Computed values

* tetragonal CeCd(PO4)2 [I-4m2]: r2SCAN shifted to the HSE06 gap refractive index in the long-wavelength limit 1.95, ε_inf 3.80, real part of the complex refractive index at 589 nm 2.06, Δn (long-wavelength limit) 0.134, optical anisotropy Δn (589 nm) 0.161, νd 8.7